DFT results

GW (G0W0 from PBE) run on ordered Hf0.25Ti0.75O2 (Cm, monoclinic), +2% biaxial strain in the (100) plane finished: calculated minimum direct energy gap = 4.133 eV
AM05 run on AgSb2BiSe6, atomically thin sheet (remark: doubtful: the gap is so narrow that the bands may be inverted) finished: average electron effective mass = 0.10 m_e
r2SCAN+rVV10 run on B1 InN finished: calculated bandgap energy = 0.45 eV [expt.: InN (wurtzite, P63mc): band gap 0.67 eV (300 K)]
DFT-PBEsol run on WMnFeGa (P4222), at 5 GPa finished: atomic volume = 12.1 Å^3/atom
DFT (r2SCAN) run on ordered Ge0.5Si0.5O2 (P-421m, tetragonal), +1.6% biaxial strain in the (001) plane finished: atomic volume = 8.8 Å^3/atom
DFT (r2SCAN) run on NaCuMnSe2 (Cm), -1.6% biaxial strain in the (001) plane finished: a-axis length = 6.971 Å, b = 4.027 Å, lattice parameter c = 7.238 Å, crystallographic density Dx = 4.894 g cm⁻³, mean NN distance = 2.563 Å, minimum first-shell distance around Cu = 2.450 Å
hybrid DFT (HSE06) run on Mg3Zn3S2Se4 (Cm, monoclinic) finished: crystallographic density Dx = 3.822 g cm⁻³, mean NN distance = 2.430 Å, a-axis length = 14.96 Å, b = 4.056 Å, lattice parameter c = 9.625 Å, lattice parameter β (conventional cell) = 105.1 deg
DFT-PBEsol run on Au2InSn2 (P63/mmc) (remark: doubtful) finished: DOS near EF (about ±0.2 eV) = 0.360 states/eV per atom
DFT (r2SCAN) run on IrB2 (Pmmn, orthorhombic) finished: E_form = -0.11 eV per atom
MN12-SX run on Rb2TeBr2Cl2I2 (C2/m, monoclinic), -1.5% uniaxial strain along [010] finished: calculated minimum direct energy gap = 2.718 eV
HISS+SOC run on ZrNiSi3 (Cmmm, orthorhombic) finished: DOS near EF (about ±0.2 eV) = 0.158 states/eV per atom
DFT (r2SCAN) run on Hg4SSeTe2 (P1) finished: crystallographic density Dx = 7.682 g cm⁻³, mean NN distance = 2.663 Å, a-axis length = 7.731 Å, b = 7.733 Å, lattice parameter c = 8.952 Å